Calculated properties

Nb2CoRh (C2/m, monoclinic); DFT-r2SCAN; mean distance from Rh to its 12 nearest neighbours: 2.763 Å; mean distance from Co to its 12 nearest neighbours: 2.755 Å
Pd2Rh2Ni (Cm, monoclinic); DFT-r2SCAN; mean distance from Rh to its 12 nearest neighbours: 2.697 Å; mean distance from Pd to its 12 nearest neighbours: 2.706 Å
CrRh5 (Cm); DFT-PBEsol; mean distance from Rh to its 12 nearest neighbours: 2.657 Å
Ru2Co2NiRh (Pmm2); DFT-PBEsol; mean distance from Rh to its 12 nearest neighbours: 2.604 Å
Zr2Ru2Ir3Rh (Fmmm, orthorhombic); DFT-r2SCAN; mean distance from Rh to its 12 nearest neighbours: 2.793 Å
Ta2NiRh3 (C2, monoclinic); DFT-PBEsol; mean distance from Rh to its 12 nearest neighbours: 2.735 Å; mean distance from Ni to its 12 nearest neighbours: 2.729 Å